GGA-PBEsol gives alpha-Pt2Si (+2.4% strain applied along the [100] axis) a density of states within about 0.2 eV of the Fermi level of 0.267 states/eV per atom, a mean Fermi velocity of 9.848 10⁵ m/s, an energy relative to the unstrained cell of 4.109 meV/atom and a uniaxial stress, positive in tension of 3.815 GPa.